Formula; Case; Functional; Remark; Result
hydroxylated MgO(111), with 13.1 bridging OH per nm²; reaction O-H* + ZnEt2 → O-ZnEt* + C2H6 (first ligand exchange), 0.91 nm² cell; r2SCAN+rVV10; this method missed its lab check on barriers; "activation energy from the adsorbed state 0.70 eV; transition state energy ETS referenced to the non-interacting reactants -0.05 eV; reverse barrier from the adsorbed products 1.65 eV; maximum rise in energy from any state to a later one on the full reaction and desorption profile 0.70 eV"
amorphous In-Ga-Zn oxide (In:Ga:Zn = 1:1:2); "Ga atom (neighbours O at 1.83, 1.83, 1.83 and 1.93 Å; nearest metal Ga at 2.90 Å; 2.41 Å from the defect) at interstitial H (charge +1; as a hydroxyl; nearest metals Ga at 2.4 Å, Zn at 2.5 Å, Ga at 2.7 Å, Zn at 2.8 Å and In at 2.9 Å)"; r²SCAN; "not checked against measurements; a learned potential made the glass; without the cell's charged background, about 0.2 eV higher per unit of positive charge; with the core hole its sign may differ"; "Ga 1s XPS binding energy shift (initial-state approximation) referenced to the mean of all Ga sites in the defect-free film 0.54 eV; ΔEB(Ga 1s, initial state) with respect to the same site in the defect-free cell 0.70 eV"